DFT results

Formula; Space group; Case; Method; Remark; Result
Ba2TiSnO6; No. 225; Al_Ti defect; r2SCAN with HSE06 band edges; -; "unpaired electrons (charge +1) 0.00; unpaired electrons (charge 0) 1; unpaired electrons (charge -1) 0.00"
SrCaSi; Pnma; B on Si's site; r2SCAN with HSE06 band edges; further charges may be stable; "unpaired electrons (charge +2) 1; unpaired electrons (charge 0) 1; unpaired electrons (charge -1) 0.00"
Tb3CuSnS7; No. 173; H_i defect; r2SCAN with HSE06 band edges; -; "unpaired electrons (charge +1) 0.00; unpaired electrons (charge 0) 1; unpaired electrons (charge -1) 0.00"
CdZn2S3; No. 9; V_Zn defect, 4a (0.0, 0.25, 0.5); r2SCAN with HSE06 band edges; -; "unpaired electrons (charge +2) 0.00; unpaired electrons (charge 0) 0.00; unpaired electrons (charge -1) 1; unpaired electrons (charge -2) 0.00"